Computed values

H-passivated Si(100)-2×1 (one H on every dimer atom) after an uptake of 3.4 HF/nm², recoil ejection of SiF3 from the surface, SiF$_3$ group with 1 Si–Si back-bond and its Si at 1.08 Å below the outermost atom, launched as a whole with 4.776 eV along the outward normal, 1.18 nm² surface cell, T = 0 K, single trajectory by r2SCAN molecular dynamics => magnetic moment summed over the atomic spheres of the SiF$_3$ at 16.3 fs 0.00 μB, magnetic moment summed over the atomic spheres of the SiF$_3$ at 34.3 fs 0.00 μB, magnetic moment summed over the atomic spheres of the SiF$_3$ at 55.3 fs 0.00 μB, magnetic moment summed over the atomic spheres of the SiF$_3$ at 85.3 fs 0.00 μB, magnetic moment summed over the atomic spheres of the SiF$_3$ at 134.8 fs 0.40 μB